Calculated properties

Calculations on the initial uptake of bis(ethylcyclopentadienyl)ruthenium with no inhibitor on wurtzite CoO(0001) with 5.7 bridging OH per nm² (a model of cobalt's native oxide) versus methylated amorphous SiO2 (a model of SiOCH), with 2.8 Si-CH3 and 1.4 OH per nm² (precursor partial pressure 10 Pa) with transition-state theory on optB88-vdW//r2SCAN+rVV10 (no better than guessing on published processes) (remark: r2SCAN+rVV10 missed its lab check on sticking probabilities; first steps on ideal surfaces, not a film's selectivity; one patch of a glass that a learned potential made; the limits are for a further step that takes 1 s or no time; the slab may have a lower form; this approach missed its lab check on selectivity; this method nearly closes the oxide's gap; uptake on SiOCH may be too high; uptake on oxidised Co may be too high) yield a lower bound of log10 of the oxidized-Co-to-SiOCH uptake-rate ratio at 150 °C of 9.9 and a log10 of the oxidized-Co/SiOCH uptake rate ratio, upper limit, at 150 °C of 13.6.